| Formula | Space group | Theory | Result |
|---|---|---|---|
| In₂GaSb₃ | P4̄m2 | DFT-HSE06 | theoretical band gap 0.3 eV |
| Rh2NiZn3 | P4/mmm | DFT-r2SCAN | a 2.964 Å; lattice constant c 8.734 Å; crystal density 9.967 g/cm³; mean distance to the closest neighbouring atom 2.537 Å; average bond length from Ni to its 8 closest atoms 2.500 Å |